Compound; Space group; Theory; Shear modulus [GPa]; Young's modulus [GPa]; Poisson ratio; Density [g/cm³]; Hydrostatic bulk modulus [GPa]; Universal anisotropy index
HfIrAl; Pnma, No. 62; r²SCAN; 40.6; 113; 0.39; 12.9; 177; 5.2
NbNi3Se4; P-43m; r²SCAN; 19.6; 51.2; 0.31; 5.78; 44.1; 0.85